Simulation summary

crystal & symmetry & functional & result & measured \\
\hline
sodium yttrium fluoride (NaYF$_{4}$) & P1 & r2SCAN & calculated density 4.33 g/cm^3; decomposition energy (negative if stable) -37 meV atom⁻¹; cohesive energy 5.46 eV atom⁻¹ & NaYF4 (β, fluorite structure, Fm-3m): density 3.87 g/cm³ (298 K) \\
potassium tantalum nitride (KTaN$_{2}$) & P6$_{3}$/mmc & r2SCAN & calculated density 7.54 g/cm^3; decomposition energy (negative if stable) 101 meV atom⁻¹; cohesive energy 5.61 eV atom⁻¹ & - \\
iron cobalt nickel boride (FeCo$_{2}$NiB$_{4}$) & Pmm2 & r2SCAN & calculated density 7.38 g/cm^3; decomposition energy (negative if stable) 17 meV atom⁻¹; cohesive energy 5.70 eV atom⁻¹; density of states at the Fermi energy 0.32 per eV per atom & - \\
KLuPo$_{2}$ & P6$_{3}$/mmc & r2SCAN+rVV10 & calculated density 7.23 g/cm^3; decomposition energy (negative if stable) 8 meV atom⁻¹; cohesive energy 3.88 eV atom⁻¹ & - \\